{"compound": "gas-phase reaction SeH(OEt) → Se + EtOH", "method": "r²SCAN-D4//PBE0-D3(BJ)", "remark": "not checked against measurements; the products need a change of spin", "activation enthalpy at 298 K (one step) [kJ/mol]": 157.1}
{"compound": "gas-phase reaction Cu(acac)2 → Cu(acac)(CH3) + CH3C(O)CHCO", "system": "acac: acetylacetonate", "method": "r²SCAN-D4//PBE0-D3(BJ)", "remark": "the same calculation in ωB97M-V missed its lab check on main-group barriers; the saddle lies below the separated products; a bond opens before this saddle, over an unknown barrier", "activation enthalpy at 298 K (one step) [kJ/mol]": 203.4}
{"compound": "gas-phase reaction WBr6 + H2O → WBr5(OH) + HBr", "method": "ωB97M(2)//PBE0-D3(BJ)", "remark": "not checked against measurements; the barrier from the reactants' complex may be much higher", "activation enthalpy at 298 K (one step, from separated reactants) [kJ/mol]": 79.0}
{"compound": "gas-phase reaction Al(iPr-amd)(CH3)2 → Al(CH3CH(CH2)NC(CH3)NCH(CH3)CH3)(CH3) + CH4", "system": "iPr-amd: N,N'-diisopropylacetamidinate", "method": "ωB97M(2)//PBE0-D3(BJ)", "remark": "the same calculation in ωB97M-V missed its lab check on main-group barriers", "activation enthalpy at 298 K (one step) [kJ/mol]": 288.1}
{"compound": "gas-phase reaction Cu(dmap)2 → Cu(CH3N(CH2)CH2CH(CH3)O) + Hdmap", "system": "Hdmap: 1-dimethylamino-2-propanol, dmap: 1-dimethylamino-2-propoxide", "method": "optB88-vdW//PBE0-D3(BJ)", "remark": "the same calculation in ωB97M-V missed its lab check on main-group barriers; the saddle lies below the separated products", "activation enthalpy at 298 K (one step) [kJ/mol]": 167.6}
{"compound": "gas-phase proton-transfer reaction SiHCl3 + N2H4 → SiCl3NHNH2 + H2", "method": "r²SCAN-D4//ωB97X-D3(BJ)", "remark": "the same calculation in ωB97M-V missed its lab check on activation energies", "activation enthalpy at 298 K (from separated reactants, singlet path) [kJ/mol]": 113.8}
{"compound": "gas-phase abstraction from WCl6 by CH3 to form WCl5 and CH3Cl", "method": "PW6B95-D3(BJ)//ωB97X-D3(BJ)", "remark": "the same calculation in ωB97M-V missed its lab check on activation energies; strong spin-orbit coupling is left out", "activation enthalpy at 298 K (from separated reactants, doublet path) [kJ/mol]": -12.5}
{"compound": "gas-phase reaction W(OiPr)6 → W(OH)(OiPr)5 + propene", "method": "PBE0-D3(BJ)", "remark": "not checked against measurements", "activation enthalpy at 298 K (one step) [kJ/mol]": 231.8, "activation entropy at 298 K and 1 bar (one step) [J/(mol K)]": 17}